Computed values

When the reaction phenol → OPh* + H* (by O-H scission, with the H going to the surface's N) on TiN (100), bare (cell footprint 1.16 nm², gas pressure set to 10 Pa) is calculated with transition-state theory on rev-vdW-DF2//r2SCAN+rVV10 (remark: this method missed its lab check on sticking probabilities; the product can fall back, so it assumes a further step that takes 1 s), the log10 of the net rate per site in s⁻¹, ignoring competing reactions (150 °C) is -0.5, the log10 of the net rate per site in s⁻¹, ignoring competing reactions (250 °C) is -3.1, the log10 of the net rate per site in s⁻¹, ignoring competing reactions (350 °C) is -4.7 and the log10 of the net rate per site in s⁻¹, ignoring competing reactions (450 °C) is -5.9. We ran transition-state theory on optB88-vdW//r2SCAN+rVV10 on the reaction SiH3(NiPr2) → SiH3* + NiPr2* (SiH3(NiPr2) = (diisopropylamino)silane) at a full inhibitor layer of butanethiol (bound by BuSH → C4H9S* + ½ H2; 5.7 per nm²) on bare Ru(0001) (1.57 nm² cell, gas at 10 Pa) (remark: not checked against measurements; from a constrained structure, not a true saddle; the final products' energy is unknown; the inhibitors move aside, over an unknown barrier; with estimated vibrations) and found that its log10 of the net rate per site in s⁻¹, ignoring competing reactions (150 °C) is -63.5, its log10 of the net rate per site in s⁻¹, ignoring competing reactions (250 °C) is -51.6 and its log10 of the net rate per site in s⁻¹, ignoring competing reactions (350 °C) is -43.4. When the reaction aniline → NHPh* + H* (by N-H scission, opening one of the surface's Si-O bonds) on amorphous SiO2 slab terminated by 4.1 F per nm² (cell footprint 1.45 nm², gas pressure set to 10 Pa) is calculated with transition-state theory on ωB97M-V//r2SCAN+rVV10 (remark: r2SCAN+rVV10 missed its lab check on sticking probabilities; one patch of a glass that a learned potential made; the product can fall back, so it assumes a further step that takes 1 s; the slab has a lower form; with estimated vibrations), the log10 of the net rate per site in s⁻¹, ignoring competing reactions (150 °C) is -10.2, the log10 of the net rate per site in s⁻¹, ignoring competing reactions (250 °C) is -10.9, the log10 of the net rate per site in s⁻¹, ignoring competing reactions (350 °C) is -11.5 and the log10 of the net rate per site in s⁻¹, ignoring competing reactions (450 °C) is -11.8. We ran transition-state theory on rev-vdW-DF2//r2SCAN+rVV10 on the reaction Mo(CO)6 → Mo(CO)5* + CO at a full inhibitor layer of 2,2,6,6-tetramethyl-3,5-heptanedione (enol) (bound by Hthd + NH2* → C11H19O2* + NH3; 1.7 per nm²), less one molecule per cell, on a-Si3N4 with 4.3 NH2/nm² and 4.3 NH/nm² (cell footprint 1.16 nm², gas pressure set to 10 Pa) (remark: not checked against measurements; its edge-sharing tetrahedra may be unusually reactive; one patch of a glass that a learned potential made; the reference layer relaxed to a lower form; the slab has a lower form; with estimated vibrations) and found that its log10 of the net rate per site in s⁻¹, ignoring competing reactions (150 °C) is -10.3, its log10 of the net rate per site in s⁻¹, ignoring competing reactions (250 °C) is -8.4 and its log10 of the net rate per site in s⁻¹, ignoring competing reactions (350 °C) is -7.1.